Simulation summary

Within rVV10, a neutral Br interstitial in SnBr2 (P63/m) (36-atom cell) is found to have a total magnetic moment per cell of 1 μ_B and a largest local magnetic moment (spin contribution) of 0.256 μ_B. Manganese replacing silver (Mn_Ag) (site 2 of 4) in monoclinic Ag4HgGe2S7 (Cc) (on 1 of 8 sublattice sites) was studied in r²SCAN (remark: doubtful: the moment doesn't fit the electron count, so bands are partly filled on this k-mesh), where its total magnetic moment per cell equals 4.111 μ_B and its largest local magnetic moment (spin contribution) equals 4.222 μ_B. Within WC, antimony replacing magnesium (Sb_Mg) in wurtzite-derived Mg2PN3 (25% Sb doping) (remark: doubtful: the moment doesn't fit the electron count, so bands are partly filled on this k-mesh) is found to have a total magnetic moment per cell of 0.634 μ_B and a largest local magnetic moment (spin contribution) of 0.306 μ_B. Phosphorus replacing oxygen (P_O) in orthorhombic LaGaOS2 (Pbcm) (on 1 of 8 sublattice sites) was studied in PBEsol, where its total magnetic moment per cell equals 1 μ_B and its largest local magnetic moment (spin contribution) equals 0.260 μ_B. Within PBEsol+SOC, the neutral silicon vacancy (V_Si) (site 1 of 2) in monoclinic TiSi3O8 (C2) (periodic cell with 24 atoms) is found to have a total magnetic moment per cell of 1.999 μ_B, a largest local magnetic moment (spin contribution) of 0.666 μ_B and a highest atom-resolved orbital moment m_L in absolute value of 0.003 μ_B. A neutral Ba vacancy (next to 1 Ge and 3 Si) in Ba4SiGe (R-3m) (24-atom cell) was studied in HSE06 (remark: doubtful), where its total magnetic moment per cell equals 2 μ_B. Silver replacing palladium (Ag_Pd) (next to 12 Pd) in tetragonal CoPd3 (P4/mmm) (on 1 of 24 sublattice sites) was studied in HSE06 (remark: doubtful), where its total magnetic moment per cell equals 24.82 μ_B. Pd substituting for V in scheelite-type YVO4 (I41/a) (1 in 8) was studied in PBEsol, where its total magnetic moment per cell equals 1 μ_B and its largest local magnetic moment (spin contribution) equals 0.282 μ_B. Within r2SCAN+D3(BJ)-ATM, Ge substituting for Bi in BaBi2Al2O7 (R32) (1 in 8) is found to have a total magnetic moment per cell of 1 μ_B and a largest local magnetic moment (spin contribution) of 0.120 μ_B. O substituting for F in K3H2F (Immm) (1 in 5) was studied in vdW-DF-cx, where its total magnetic moment per cell equals 0.997 μ_B and its largest local magnetic moment (spin contribution) equals 0.617 μ_B. Within PBEsol, Br substituting for S (site 3 of 4) in HfZrS2Se2 (P3m1) (1 in 12) (remark: doubtful) is found to have a total magnetic moment per cell of 0.000 μ_B and a largest local magnetic moment (spin contribution) of 0.000 μ_B. Within r2SCAN+rVV10, Co substituting for Mg (site 2 of 2) in β-MgMoO4 (C2/m) (1 in 8) is found to have a total magnetic moment per cell of 3 μ_B and a largest local magnetic moment (spin contribution) of 2.619 μ_B.